Compound & Symmetry & Functional & Result \\
\hline
SrPdRhO6 & P312 & r2SCAN and HSE06 & largest longitudinal e 0.13 C/m²; largest longitudinal d 2.3 pC/N; largest shear d 6.6 pC/N; size of hydrostatic d 0.0 pC/N; largest longitudinal g 12.2 mV m/N; largest thickness coupling k2 0.0 % \\
Ag$_{2}$InBS$_{4}$ & I$\bar{4}$ & DFT (r2SCAN) & largest longitudinal e 0.39 C/m²; largest longitudinal d 11.7 pC/N; size of hydrostatic d 0.0 pC/N; largest longitudinal g 121 mV m/N; largest thickness coupling k2 1.6 %; largest clamped film e31f 0.61 C/m² \\
LiI & P63mc & r2SCAN+rVV10 and r2SCAN & largest longitudinal e 0.20 C/m²; largest longitudinal d 14.2 pC/N; largest shear d 20.6 pC/N; size of hydrostatic d 0.4 pC/N; largest longitudinal g 297 mV m/N; largest thickness coupling k2 3.4 % \\
Sr$_{3}$Ta$_{6}$Si$_{4}$O$_{26}$ & P$\bar{6}$2m & DFT (r2SCAN) & largest longitudinal e 1.02 C/m²; largest longitudinal d 6.4 pC/N; largest shear d 12.7 pC/N; size of hydrostatic d 0.0 pC/N; largest longitudinal g 22.5 mV m/N; largest thickness coupling k2 1.6 % \\
Cu$_{2}$ZnIn$_{2}$S$_{5}$ & Cm & DFT (r2SCAN) & largest longitudinal e 0.27 C/m²; largest longitudinal d 3.5 pC/N; largest shear d 7.1 pC/N; size of hydrostatic d 0.2 pC/N; largest longitudinal g 33.9 mV m/N; largest thickness coupling k2 0.6 % \\
NiAlS2 & I212121 & r2SCAN+U and HSE06 & largest longitudinal e 0.23 C/m²; largest longitudinal d 3.3 pC/N; largest shear d 4.8 pC/N; size of hydrostatic d 1.0 pC/N; largest longitudinal g 48.6 mV m/N; largest thickness coupling k2 0.5 % \\
La$_{2}$MgO$_{2}$Se$_{2}$ & P$\bar{4}$m2 & DFT (r2SCAN) & largest longitudinal e 0.29 C/m²; largest longitudinal d 4.1 pC/N; largest shear d 9.5 pC/N; size of hydrostatic d 0.0 pC/N; largest longitudinal g 29.2 mV m/N; largest thickness coupling k2 0.5 % \\
La$_{5}$Y$_{3}$O$_{12}$ & I2$_{1}$2$_{1}$2$_{1}$ & DFT (r2SCAN) & largest longitudinal e 0.04 C/m²; largest longitudinal d 0.4 pC/N; largest shear d 1.1 pC/N; size of hydrostatic d 0.0 pC/N; largest longitudinal g 2.6 mV m/N; largest thickness coupling k2 0.0 % \\
Hg$_{2}$CdZnS$_{4}$ & I$\bar{4}$2m & DFT (r2SCAN) & largest longitudinal e 0.57 C/m²; largest longitudinal d 10.4 pC/N; largest shear d 20.6 pC/N; size of hydrostatic d 0.0 pC/N; largest longitudinal g 72.4 mV m/N; largest thickness coupling k2 2.3 % \\
MnGa$_{2}$SeS$_{3}$ & P1 & r2SCAN and HSE06 & largest longitudinal e 0.17 C/m²; largest longitudinal d 2.4 pC/N; largest shear d 6.5 pC/N; size of hydrostatic d 0.3 pC/N; largest longitudinal g 33.3 mV m/N; largest thickness coupling k2 0.4 % \\
CaB5O7F3 & Cmc21 & DFT (r2SCAN) & largest longitudinal e 0.39 C/m²; largest longitudinal d 5.1 pC/N; largest shear d 4.4 pC/N; size of hydrostatic d 5.4 pC/N; largest longitudinal g 99.4 mV m/N; largest thickness coupling k2 4.0 % \\
Ca2ThSi8O20 & I422 & DFT (r2SCAN) & largest longitudinal e 0.00 C/m²; largest longitudinal d 0.0 pC/N; largest shear d 2.0 pC/N; size of hydrostatic d 0.0 pC/N; largest longitudinal g 0.0 mV m/N; largest thickness coupling k2 0.0 % \\
Sr$_{2}$P$_{7}$Br & P2$_{1}$3 & DFT (r2SCAN) & largest longitudinal e 1.04 C/m²; size of hydrostatic d 0.0 pC/N; largest longitudinal g 142 mV m/N; largest thickness coupling k2 9.0 %; largest clamped film e31f 1.02 C/m² \\
Bi4Ti3O12 & Cc & DFT (r2SCAN) & largest longitudinal e 7.65 C/m²; largest longitudinal d 83.3 pC/N; largest shear d 178 pC/N; size of hydrostatic d 49.2 pC/N; largest longitudinal g 64.3 mV m/N; largest thickness coupling k2 41.1 % \\
Ag$_{2}$SiTe$_{2}$Se & Cmc2$_{1}$ & r2SCAN+rVV10 and r2SCAN & largest longitudinal e 0.19 C/m²; largest longitudinal d 3.8 pC/N; largest shear d 9.0 pC/N; size of hydrostatic d 2.4 pC/N; largest longitudinal g 34.7 mV m/N; largest thickness coupling k2 0.4 % \\
Ag2CdSiO4 & I-4 & DFT (r2SCAN) & largest longitudinal e 0.43 C/m²; largest longitudinal d 10.4 pC/N; largest shear d 27.9 pC/N; size of hydrostatic d 0.0 pC/N; largest longitudinal g 38.1 mV m/N; largest thickness coupling k2 0.6 % \\
CaBi$_{2}$HfO$_{6}$ & R3 & DFT (r2SCAN) & largest longitudinal e 4.67 C/m²; size of hydrostatic d 40.1 pC/N; largest longitudinal g 154 mV m/N; largest thickness coupling k2 47.0 %; largest shear thickness coupling k2 74.7 %; largest clamped film e31f 7.24 C/m² \\
InS & P-6m2 & r2SCAN+rVV10 and r2SCAN & largest longitudinal e 0.01 C/m²; largest longitudinal d 0.2 pC/N; largest shear d 0.5 pC/N; size of hydrostatic d 0.0 pC/N; largest longitudinal g 2.7 mV m/N; largest thickness coupling k2 0.0 % \\
NbPtGa & F$\bar{4}$3m & DFT (r2SCAN) & largest longitudinal e 0.20 C/m²; largest longitudinal d 1.1 pC/N; largest shear d 1.9 pC/N; size of hydrostatic d 0.0 pC/N; largest longitudinal g 4.1 mV m/N; largest thickness coupling k2 0.1 % \\
SrLa2Se4 & I-42d & r2SCAN+rVV10 and r2SCAN & largest longitudinal e 0.31 C/m²; largest longitudinal d 5.4 pC/N; largest shear d 9.7 pC/N; size of hydrostatic d 0.0 pC/N; largest longitudinal g 32.1 mV m/N; largest thickness coupling k2 0.6 % \\
GaAl$_{3}$N$_{4}$ & P$\bar{4}$3m & DFT (r2SCAN) & largest longitudinal e 0.54 C/m²; largest longitudinal d 1.4 pC/N; largest shear d 2.5 pC/N; size of hydrostatic d 0.0 pC/N; largest longitudinal g 19.1 mV m/N; largest thickness coupling k2 0.8 % \\
CdZnS$_{2}$ & Cm & DFT (r2SCAN) & largest longitudinal e 0.30 C/m²; largest longitudinal d 4.1 pC/N; largest shear d 7.5 pC/N; size of hydrostatic d 0.3 pC/N; largest longitudinal g 51.1 mV m/N; largest thickness coupling k2 0.9 % \\
TeSe$_{3}$O$_{9}$ & Cc & DFT (r2SCAN) & largest longitudinal e 1.27 C/m²; largest longitudinal d 30.7 pC/N; largest shear d 43.5 pC/N; size of hydrostatic d 31.1 pC/N; largest longitudinal g 261 mV m/N; largest thickness coupling k2 27.3 % \\
RbIO2F2 & Pca21 & DFT (r2SCAN) & largest longitudinal e 0.50 C/m²; largest longitudinal d 22.3 pC/N; largest shear d 26.6 pC/N; size of hydrostatic d 10.7 pC/N; largest longitudinal g 396 mV m/N; largest thickness coupling k2 13.6 % \\